First-principles data

We ran PBEsol on a single iron adatom on a bare InP(110) surface (remark: the same calculation in r2SCAN+rVV10 missed its lab check on metal adatoms; the adatom is metastable, as it's lower once it enters or rearranges the surface; it lies within the top layers, so is no ordinary adatom; functionals disagree on its spin) and found that its adsorption energy from the free atom (negative if bound) is -3.571 eV.
When a single magnesium adatom on a bare ZrN(100) surface is calculated with r2SCAN+rVV10 (remark: this method missed its lab check on metal adatoms; the program warned about an electronic state), the adsorption energy from the free atom (negative if bound) is -1.263 eV.
We ran r2SCAN+rVV10 on a single Cu adatom on the Al_0.75Mg_0.25 top layer of Al(111) (remark: this method missed its lab check on metal adatoms; the added element's arrangement is assumed) and found that its adsorption energy from the free atom (negative if bound) is -3.275 eV.
We ran rev-vdW-DF2 on a single Ta adatom on graphene under 3% of biaxial tension (remark: the same calculation in r2SCAN+rVV10 missed its lab check on metal adatoms; a closer site of lower spin may have been missed) and found that its adsorption energy from the free atom (negative if bound) is -2.022 eV.
When a single S adatom on monolayer WSe2 is calculated with PBEsol (remark: not checked against measurements), the adsorption energy from the free atom (negative if bound) is -1.939 eV.
We ran r2SCAN+rVV10 on a single C adatom on Zn(0001) (remark: not checked against measurements; the adatom is partly embedded, or the surface buckles under it) and found that its adsorption energy from the free atom (negative if bound) is -4.289 eV.
We ran PBEsol on an isolated W adatom on F-passivated Si(111) with one F per top-layer Si atom (remark: the same calculation in r2SCAN+rVV10 missed its lab check on metal adatoms; the adatom is metastable, as it's lower once it enters or rearranges the surface; an idealized termination) and found that its adsorption energy from the free atom (negative if bound) is -4.679 eV.
We ran PBEsol on a single sulfur adatom on a bare GaN(101̄0) surface (remark: not checked against measurements) and found that its adsorption energy from the free atom (negative if bound) is -3.555 eV.
When a tungsten adatom on silver (110) is calculated with PBEsol (remark: the same calculation in r2SCAN+rVV10 missed its lab check on metal adatoms; the adatom is metastable, as it's lower once it enters or rearranges the surface), the adsorption energy from the free atom (negative if bound) is -3.649 eV.
We ran PBEsol on a boron adatom on ruthenium (101̄0) (remark: not checked against measurements) and found that its adsorption energy from the free atom (negative if bound) is -7.040 eV.
We ran RPBE on one lead atom adsorbed on the bare (001) face of β-phase Mo₂N (remark: the same calculation in r2SCAN+rVV10 missed its lab check on metal adatoms) and found that its adsorption energy from the free atom (negative if bound) is -3.063 eV.
When a single Mn adatom on Ta(100) is calculated with PBEsol (remark: the same calculation in r2SCAN+rVV10 missed its lab check on metal adatoms; functionals disagree on its spin), the adsorption energy from the free atom (negative if bound) is -4.500 eV.
We ran HSE06+D3(BJ)//r2SCAN+rVV10 on a single Ge adatom on Ge(100)-(2×1), with one H on each dimer atom (remark: not checked against measurements) and found that its adsorption energy from the free atom (negative if bound) is -2.733 eV.
We ran rev-vdW-DF2 on Co adatom on monolayer WS₂, biaxial tensile strain ε = 1.5%, single-adatom limit (remark: the same calculation in r2SCAN+rVV10 missed its lab check on metal adatoms) and found that its adsorption energy from the free atom (negative if bound) is -2.552 eV.
When Pt/1T-HfSe₂ monolayer (single adatom) is calculated with rev-vdW-DF2 (remark: the same calculation in r2SCAN+rVV10 missed its lab check on metal adatoms), the adsorption energy from the free atom (negative if bound) is -4.697 eV.
When a lone yttrium adatom on monolayer MoTe₂ is calculated with HSE06+D3(BJ)//r2SCAN+rVV10 (remark: the same calculation in r2SCAN+rVV10 missed its lab check on metal adatoms), the adsorption energy from the free atom (negative if bound) is -2.117 eV.